First-principles data

compound & space group & system & observed & method & result \\
\hline
LuC & Fm-3m & - & - & r²SCAN & magnetization M 0.00 μB/atom \\
ZnBeS2 & R3m & - & - & HSE06 & calculated VBM–CBM gap 3.78 eV \\
Fe$_2$BaNaO$_6$ & No. 123 & - & - & r²SCAN & volume per atom 11.2 Å³ per atom \\
cesium tetraiodocadmate (Cs$_2$CdI$_4$) & No. 122 & - & - & r2SCAN+rVV10 & magnetization M 0.00 μB/atom \\
LaMoAsO & P4/nmm & - & - & r²SCAN & mass density 7.21 g/cm³; energy relative to competing phases -16 meV atom⁻¹; cohesive energy 5.79 eV per atom; density of states at the Fermi energy 0.34 per eV per atom \\
Bi$_2$Ru$_3$La$_6$ & No. 12 & - & - & the learned potential PET-MAD, at its own relaxed structure and not DFT's & volume after relaxation with a machine learning potential 30.46 Å³ per atom; E$_f$ (MLIP energies, MLIP-relaxed geometries) -0.479 eV per atom; ML-potential decomposition energy (negative if stable, all structures relaxed with the same potential) 179 meV atom⁻¹ \\
OsCrO$_4$ & No. 113 & - & - & r2SCAN+U & heat of formation -1.72 eV per atom \\
BaBiO3 & I4/m & - & BaBiO3 (orthorhombic): density 7.88 g/cm³ & r2SCAN+rVV10 & mass density 8.00 g/cm³; cohesive energy 4.73 eV per atom \\
Mn$_4$NF$_5$ & No. 2 & - & - & r2SCAN+U & volume per atom 13.3 Å³ per atom \\
BeYSi & No. 119 & - & - & r²SCAN & magnetization M 0.00 μB/atom \\
Ta$_5$Ge$_3$B & No. 193 & non-spin-polarized & - & PBE & K$_0$ 202 GPa \\
Ta$_2$PdS$_6$ & No. 12 & - & - & r²SCAN & calculated min. direct gap 0.62 eV \\